Relaxed structures from a DFT study of the reaction TiI4* → TiI3* + I* on Si-terminated C54-TiSi2(111) precovered with 3.7 N(CH3)2 per nm²

They can include metastable forms and reference structures, such as a clean host or a free molecule. Learned potentials proposed many of the starting structures, and made any amorphous part.

A slab (C10H30N5Si48Ti24), relaxed in rev-vdW-DF2 with the first 30 atoms held:
117
Lattice="11.8869 0 0 -3.2621 11.4608 0 0 0 25" pbc="T T F"
Si 0.07 2.651 6
Si 6.014 2.651 6
Si 2.945 6.471 6
Si 8.889 6.471 6
Si -0.123 10.292 6
Si 5.82 10.292 6
Si 3.042 1.896 6.934
Si 8.986 1.896 6.934
Si -0.026 5.716 6.934
Si 5.917 5.716 6.934
Si 2.849 9.536 6.934
Si 8.792 9.536 6.934
Ti 5.072 0.384 7.256
Ti 11.016 0.384 7.256
Ti 2.004 4.204 7.256
Ti 7.947 4.204 7.256
Ti -1.065 8.024 7.256
Ti 4.879 8.024 7.256
Ti -0.968 3.448 8.19
Ti 4.975 3.448 8.19
Ti 1.907 7.269 8.19
Ti 7.85 7.269 8.19
Ti -1.162 11.089 8.19
Ti 4.782 11.089 8.19
Si 1.062 1.936 8.512
Si 7.005 1.936 8.512
Si 3.937 5.757 8.512
Si 9.88 5.757 8.512
Si 0.868 9.577 8.512
Si 6.812 9.577 8.512
Si 9.923 1.196 9.446
Si 0.925 5.027 9.442
Si 6.861 5.018 9.445
Si -2.144 8.862 9.43
Si 3.795 8.873 9.442
Si 3.999 1.205 9.46
Si 2.919 3.443 9.695
Si 8.867 3.452 9.705
Si -0.159 7.282 9.716
Si 5.779 7.302 9.721
Si 2.736 11.095 9.743
Si 8.669 11.105 9.738
Si -0.215 10.389 10.549
Si -0.069 2.646 10.602
Si 5.879 2.669 10.556
Si 2.874 6.547 10.563
Si 8.831 6.547 10.56
Si 5.762 10.377 10.689
Ti 1.982 1.195 11.124
Ti 7.912 1.192 11.058
Ti -1.067 4.966 11.088
Ti 4.881 4.98 11.113
Ti 1.787 8.821 11.117
Ti 7.775 8.819 11.148
Ti 1.866 4.173 11.856
Ti 7.855 4.206 11.888
Ti 4.99 0.402 11.976
Ti 10.886 0.406 11.975
Si 6.858 6.523 12.041
Ti -1.149 8.017 11.991
Ti 4.749 7.983 12.026
Si 0.842 6.491 12.081
Si 3.801 10.353 12.145
Si 3.877 2.722 12.189
Si 9.866 2.709 12.206
Si -2.189 10.38 12.157
Si 6.204 2.622 12.927
Si 9.187 6.135 12.925
Si 3.126 6.203 12.931
Si 0.118 10.024 12.883
Si 0.128 2.888 13.239
Si 6.414 9.527 13.206
H 8.001 0.407 14.039
N 6.743 11.139 14.03
H 2.408 1.057 14.134
N -1.748 7.178 14.097
N 0.79 11.177 14.1
H -0.277 5.652 14.368
N 5.597 8.356 14.361
H 8.602 8.572 14.427
H 7.044 6.793 14.493
C 8.911 0.457 14.65
H 2.2 9.692 14.58
H 8.725 10.597 14.604
H 9.204 1.512 14.72
C 3.168 0.646 14.812
H 4.138 9.801 14.822
C -0.698 6.517 14.898
N 0.137 3.127 14.995
H 2.221 3.44 14.975
C 9.437 8.117 14.974
C 7.843 11.089 15.026
H 0.116 7.234 15.105
C 6.204 7.213 15.056
C 1.705 10.544 15.059
H 3.762 1.481 15.222
H 5.453 6.412 15.18
H 11.4 0.654 15.291
H 9.941 3.256 15.284
H -1.757 8.915 15.295
C 4.592 8.915 15.27
H 2.469 11.268 15.396
H 3.798 8.172 15.461
H 2.656 0.133 15.651
H 8.693 0.084 15.667
C 1.377 3.457 15.681
C 10.87 3.198 15.87
H -1.121 6.174 15.859
H 9.05 7.607 15.877
H 1.152 10.178 15.946
H 7.524 10.557 15.945
H 1.333 4.473 16.125
H 6.566 7.514 16.057
H 5.048 9.193 16.241
H 1.585 2.743 16.503
H -0.966 4.105 16.5
H 10.802 2.333 16.561
